Calculated properties

TiF4 adsorbed on Al-terminated γ-TiAl(110) precovered with 3.7 CH3CH(CH2)CH3 per nm², cell cross-section 1.37 nm^2 by RPBE//rev-vdW-DF2 (remark: the same calculation in rev-vdW-DF2 missed its lab check on clean surfaces; the surface itself rearranges; may include a further rebuilding of the surface) → adsorption energy (negative if bound) -0.12 eV, change in adsorption energy from the clean surface (positive if weaker) 1.37 eV